hybrid DFT (HSE06) gives Sn-site Ti in Pd₂Sn [Pnma, No. 62] (substituted fraction x = 1/8) a substitutional energy of 0.1 eV. SOGGA gives Ga₂HgS₂Se₂ [C2, No. 5] a calculated maximum gap around the Fermi energy of 1.168 eV and a calculated occupied-unoccupied gap of 1.168 eV.